First-principles data

r2SCAN+U+rVV10 run on monoclinic K2CdCrCl6 [No. 14] finished: volume per atom = 25.0 Å³/atom